We ran ωB97M-V without VV10//ωB97X-D3(BJ) on gaseous Rh(acac)(C2H4)2 (name: (acetylacetonato)bis(ethylene)rhodium) and found that its total dipole moment is 1.35 D.
We ran PBE0-D3(BJ) on gaseous ScCp3 and found that its permanent electric dipole moment is 0.00 D, its ε_HOMO is -5.31 eV, its theoretical frontier orbital energy gap is 3.80 eV, its zero-point energy (ZPE) is 664.6 kJ mol⁻¹ and its standard molar entropy at 298 K is 475 J/(mol K).
When gaseous MgF(OH) (name: fluoro(hydroxo)magnesium) is calculated with ωB97M-V without VV10//ωB97X-D3(BJ), the total dipole moment is 1.94 D.
When gaseous Si(vinyl)(NMe2)3 is calculated with PBE0-D3(BJ), the permanent dipole moment is 0.38 D, the ε_HOMO is -6.01 eV, the theoretical E_LUMO − E_HOMO is 5.77 eV, the zero-point energy (ZPE) is 765.7 kJ mol⁻¹, the standard molar entropy at 298 K is 548 J/(mol K) and the harmonic frequency of the strongest IR band is 2970 cm-1.
When gaseous TiCl4(py) (py: pyridine) is calculated with PBE0-D3(BJ), the permanent dipole moment is 7.12 D, the ε_HOMO is -8.35 eV, the theoretical E_LUMO − E_HOMO is 5.14 eV, the zero-point energy (ZPE) is 255.2 kJ mol⁻¹, the standard molar entropy at 298 K is 477 J/(mol K) and the harmonic frequency of the strongest IR band is 473 cm-1.
When gaseous Sb(NHtBu)3 is calculated with PBE0-D3(BJ), the permanent dipole moment is 1.16 D, the ε_HOMO is -6.10 eV, the theoretical E_LUMO − E_HOMO is 5.81 eV, the zero-point energy (ZPE) is 1085.5 kJ mol⁻¹, the standard molar entropy at 298 K is 649 J/(mol K) and the harmonic frequency of the strongest IR band is 3115 cm-1.
We ran ωB97X-D3(BJ) on gaseous InHF2 and found that its permanent dipole moment is 3.53 D.
When gaseous Ru(CO)(PF3) (name: carbonyl(trifluorophosphine)ruthenium) is calculated with ωB97M-V without VV10//ωB97X-D3(BJ) (remark: a ground state's spin is unsure), the total dipole moment is 4.48 D.
We ran scalar-relativistic r2SCAN on an isolated pair of neutral C and Rb atoms (lowest electronic state found, positive if the Rb end is positive) and found that its dipole moment at R = 1.5 Å is 5.78 D, its dipole moment at R = 1.6 Å is 5.97 D, its dipole moment at R = 1.8 Å is 6.39 D, its dipole moment at R = 2 Å is 5.74 D and its dipole moment at R = 2.2 Å is 7.00 D.
When gaseous Ir(C15H27Si)(C6H10) (C15H27Si has SMILES Cc1c(C)c([Si](C)(C)C(C)(C)C)[c-](C)c1C, C6H10 has SMILES C=C(C)C(=C)C) (from the crystal with space group P-1, 2 formula units per primitive cell, hypothetical packing copied from the Rh analogue) is calculated with rev-vdW-DF2, the total dipole moment is 2.11 D and the d_avg(Ir–C) is 2.188 angstrom.
When gaseous PtBr4 is calculated with PBE0-D3(BJ) (remark: a ground state's spin is unsure), the permanent dipole moment is 0.00 D, the ε_HOMO is -7.92 eV, the theoretical E_LUMO − E_HOMO is 1.83 eV, the zero-point energy (ZPE) is 8.8 kJ mol⁻¹, the standard molar entropy at 298 K is 414 J/(mol K) and the harmonic frequency of the strongest IR band is 281 cm-1.
We ran PBE0-D3(BJ) on gaseous [CdH2]2 and found that its permanent dipole moment is 0.00 D, its ε_HOMO is -7.70 eV, its theoretical E_LUMO − E_HOMO is 6.03 eV, its zero-point energy (ZPE) is 61.9 kJ mol⁻¹, its standard molar entropy at 298 K is 320 J/(mol K) and its harmonic frequency of the strongest IR band is 563 cm-1.
We ran PBE0-D3(BJ) on gaseous SO2Cl2 and found that its permanent dipole moment is 1.84 D, its ε_HOMO is -9.89 eV, its theoretical E_LUMO − E_HOMO is 6.88 eV, its zero-point energy (ZPE) is 32.9 kJ mol⁻¹, its standard molar entropy at 298 K is 311 J/(mol K) and its harmonic frequency of the strongest IR band is 596 cm-1.
When gaseous ZnMe(StBu) (name: (tert-butanethiolato)(methyl)zinc) is calculated with ωB97M-V without VV10//ωB97X-D3(BJ), the total dipole moment is 1.62 D.
When gaseous Ti(C5H5)2(CH3Se)2 (CH3Se has SMILES C[Se-]) (from the crystal with space group P41212, 4 formula units per primitive cell) is calculated with rev-vdW-DF2, the total dipole moment is 2.41 D, the lowest ω_harm is 56 cm-1, the d_avg(Ti–Se) is 2.527 angstrom and the d_avg(Ti–C) is 2.393 angstrom.
We ran scalar-relativistic r2SCAN on an isolated pair of neutral Fe and Br atoms (lowest electronic state found, positive if the Br end is positive) and found that its dipole moment at R = 0.6 Å is 2.69 D, its dipole moment at R = 0.7 Å is 1.54 D, its dipole moment at R = 0.8 Å is 0.30 D, its dipole moment at R = 0.9 Å is -0.17 D, its dipole moment at R = 1 Å is 0.99 D and its dipole moment at R = 1.1 Å is 0.07 D.
We ran ωB97X-D3(BJ) on gaseous NbH(SiH3)Cp(CO)3 and found that its permanent dipole moment is 4.28 D.
When gaseous GaMe(CF3) (name: methyl(trifluoromethyl)gallium) is calculated with ωB97M-V without VV10//ωB97X-D3(BJ), the total dipole moment is 2.98 D.
We ran scalar-relativistic r2SCAN on a neutral Co atom interacting with a neutral I atom in vacuum (lowest-energy state found, μ > 0 for I(δ+) polarity) and found that its dipole moment at R = 0.7 Å is -0.11 D, its dipole moment at R = 0.8 Å is 1.28 D, its dipole moment at R = 0.9 Å is -0.33 D, its dipole moment at R = 1 Å is -0.89 D, its dipole moment at R = 1.1 Å is -0.42 D and its dipole moment at R = 1.2 Å is 0.09 D.
When gaseous LuI3 is calculated with PBE0-D3(BJ), the permanent dipole moment is 0.00 D, the ε_HOMO is -7.73 eV, the theoretical E_LUMO − E_HOMO is 4.86 eV, the zero-point energy (ZPE) is 3.9 kJ mol⁻¹, the standard molar entropy at 298 K is 394 J/(mol K) and the harmonic frequency of the strongest IR band is 203 cm-1.
When gaseous ZrCpCl3 is calculated with PBE0-D3(BJ), the permanent dipole moment is 4.10 D, the ε_HOMO is -7.99 eV, the theoretical E_LUMO − E_HOMO is 5.93 eV, the zero-point energy (ZPE) is 232.5 kJ mol⁻¹, the standard molar entropy at 298 K is 414 J/(mol K) and the harmonic frequency of the strongest IR band is 390 cm-1.
When a neutral Al atom interacting with a neutral Kr atom in vacuum (lowest-energy state found, μ > 0 for Kr(δ+) polarity) is calculated with scalar-relativistic r2SCAN, the dipole moment at R = 3 Å is 1.26 D and the dipole moment at R = 3.25 Å is 0.82 D.
We ran ωB97M-V without VV10//ωB97X-D3(BJ) on gaseous MoCl3(NMe2) (name: trichloro(dimethylamido)molybdenum) and found that its total dipole moment is 5.16 D.
When gaseous Sc(NiPr2)3 is calculated with PBE0-D3(BJ), the permanent dipole moment is 2.53 D, the ε_HOMO is -5.11 eV, the theoretical E_LUMO − E_HOMO is 4.72 eV, the zero-point energy (ZPE) is 1528.5 kJ mol⁻¹, the standard molar entropy at 298 K is 780 J/(mol K) and the harmonic frequency of the strongest IR band is 3118 cm-1.